| compound | system | theory | remark | result |
|---|---|---|---|---|
| amorphous In-Ga-Zn-O (In:Ga:Zn = 1:3:6) | Zn atom (bonded to 4 O; to 5 O without the defect; 2.85 Å from the defect) at an O vacancy (charge +2; the missing O was bonded to 1 Ga and 3 Zn; nearest metals Zn at 1.7 Å, Ga at 2.3 Å, Ga at 2.6 Å, Zn at 2.8 Å and Zn at 2.8 Å) | LAK on r2SCAN geometries | such values missed their lab check; a learned potential made the glass; includes a lasting rearrangement of the glass; the sign means little, as η is near 1 | ⁶⁷Zn quadrupole coupling C_Q (eQV_zz/h) -20.9 MHz |
| amorphous gallium zinc oxide with an atomic Ga:Zn ratio of 1:1 | Zn atom (bonded to 4 O at 1.90 to 2.04 Å), non-defective cell, melt-quench realization 4 | r²SCAN | such values missed their lab check; a learned potential made the glass | ⁶⁷Zn quadrupole coupling C_Q (eQV_zz/h) 23.4 MHz; quadrupolar asymmetry parameter ηQ 0.51 |
| amorphous In-Ga-Zn oxide (In:Ga:Zn = 1:1:4) | Zn atom (bonded to 4 O; 3.44 Å from the defect) at an O vacancy (charge +2; the missing O was bonded to 4 Zn; nearest metals Zn at 1.9 Å, Zn at 2.0 Å, Zn at 2.2 Å, Zn at 2.5 Å and Zn at 3.4 Å) | HSE06 on r2SCAN geometries | such values missed their lab check; a learned potential made the glass; includes a lasting rearrangement of the glass | ⁶⁷Zn quadrupole coupling C_Q (eQV_zz/h) 23.2 MHz |
| amorphous indium zinc oxide with an atomic In:Zn ratio of 2:1 | Zn atom (bonded to 4 O; 3.75 Å from the defect) at two interstitial H from a split H2 (charge 0; as one H on metal and a hydroxyl; the metals nearest to either H are Zn at 1.7 Å, In at 2.1 Å, In at 2.6 Å, In at 2.8 Å and In at 2.9 Å) | LAK on r2SCAN geometries | such values missed their lab check; a learned potential made the glass | ⁶⁷Zn quadrupole coupling C_Q (eQV_zz/h) 21.1 MHz |
| amorphous indium zinc oxide with an atomic In:Zn ratio of 1:3 | Zn atom (bonded to 4 O; 2.75 Å from the defect) at interstitial H (charge -1; as a hydroxyl; nearest metals Zn at 2.3 Å, Zn at 2.4 Å, Zn at 2.4 Å, In at 2.7 Å and Zn at 2.8 Å) | r²SCAN | such values missed their lab check; a learned potential made the glass; it may ionize in a larger cell; metals trap two of the electrons, and in HSE06 such forms are almost never as stable as charge +1; includes a lasting rearrangement of the glass | ⁶⁷Zn quadrupole coupling C_Q (eQV_zz/h) -7.2 MHz; quadrupolar asymmetry parameter ηQ 0.49 |
| amorphous gallium zinc oxide with an atomic Ga:Zn ratio of 1:2 | Zn atom (bonded to 4 O; to 5 O without the defect; 3.36 Å from the defect) at an O vacancy holding one H (charge -1; as H on metal; the missing O was bonded to 4 Zn; nearest metals Zn at 1.8 Å, Zn at 1.8 Å, Zn at 2.0 Å, Zn at 2.2 Å and Ga at 3.1 Å) | r²SCAN | such values missed their lab check; a learned potential made the glass; it may ionize in a larger cell; metals trap two of the electrons, and in HSE06 such forms are almost never as stable as charge +1 | ⁶⁷Zn quadrupole coupling C_Q (eQV_zz/h) 40.1 MHz; quadrupolar asymmetry parameter ηQ 0.15 |
| amorphous indium zinc oxide with an atomic In:Zn ratio of 5:1 | Zn atom (neighbours O at 1.98, 1.98 and 2.05 Å; H at 1.63 Å; nearest metal In at 3.16 Å; 1.63 Å from the defect) at an O vacancy holding two H (charge +2; as one H on metal and a hydroxyl; the missing O was bonded to 2 In and 1 Zn; nearest metals Zn at 1.9 Å, In at 2.3 Å, In at 2.5 Å, Zn at 2.7 Å and In at 3.4 Å) | LAK on r2SCAN geometries | such values missed their lab check; a learned potential made the glass; the sign means little, as η is near 1 | ⁶⁷Zn quadrupole coupling C_Q (eQV_zz/h) 11.3 MHz; quadrupolar asymmetry parameter ηQ 0.99 |
| amorphous In-Ga-Zn-O (In:Ga:Zn = 2:1:2) | Zn atom (bonded to 4 O; 2.90 Å from the defect) at an O vacancy holding one H (charge +1; as H on metal; the missing O was bonded to 2 In and 1 Zn; nearest metals In at 2.0 Å, Zn at 2.1 Å, In at 2.1 Å, Zn at 2.9 Å and Ga at 3.6 Å) | r²SCAN | such values missed their lab check; a learned potential made the glass | ⁶⁷Zn quadrupole coupling C_Q (eQV_zz/h) 14.4 MHz; quadrupolar asymmetry parameter ηQ 0.74 |
| amorphous gallium zinc oxide with an atomic Ga:Zn ratio of 1:5 | Zn atom (bonded to 4 O at 1.93 to 2.07 Å), non-defective cell, melt-quench realization 6 | r²SCAN | such values missed their lab check; a learned potential made the glass | ⁶⁷Zn quadrupole coupling C_Q (eQV_zz/h) 15.1 MHz; quadrupolar asymmetry parameter ηQ 0.58 |
| amorphous In-Ga-Zn-O (In:Ga:Zn = 3:1:2) | Zn atom (bonded to 4 O; 1.83 Å from the defect) at an O vacancy (charge +2; the missing O was bonded to 1 In, 1 Ga and 1 Zn; nearest metals Zn at 1.8 Å, Ga at 2.0 Å, In at 2.6 Å, In at 3.3 Å and In at 3.4 Å) | r²SCAN | such values missed their lab check; a learned potential made the glass; the structure isn't a minimum in HSE06 | ⁶⁷Zn quadrupole coupling C_Q (eQV_zz/h) 13.9 MHz; quadrupolar asymmetry parameter ηQ 0.35 |
| amorphous indium zinc oxide with an atomic In:Zn ratio of 1:5 | Zn atom (bonded to 3 O; to 4 O without the defect; 3.78 Å from the defect) at an O vacancy (charge 0; the missing O was bonded to 1 In and 3 Zn; nearest metals Zn at 1.7 Å, Zn at 1.7 Å, Zn at 1.7 Å, In at 2.5 Å and In at 3.4 Å) | LAK on r2SCAN geometries | such values missed their lab check; a learned potential made the glass | ⁶⁷Zn quadrupole coupling C_Q (eQV_zz/h) 56.1 MHz |
| amorphous In-Ga-Zn-O (In:Ga:Zn = 1:1:2) | Zn atom (bonded to 4 O; 2.81 Å from the defect) at interstitial H (charge -1; as a hydroxyl; nearest metals Zn at 2.4 Å, Zn at 2.4 Å, Zn at 2.5 Å, Zn at 2.8 Å and In at 2.9 Å) | r²SCAN | such values missed their lab check; a learned potential made the glass; it may ionize in a larger cell; metals trap two of the electrons, and in HSE06 such forms are almost never as stable as charge +1; includes a lasting rearrangement of the glass; the sign means little, as η is near 1 | ⁶⁷Zn quadrupole coupling C_Q (eQV_zz/h) -11.4 MHz; quadrupolar asymmetry parameter ηQ 0.95 |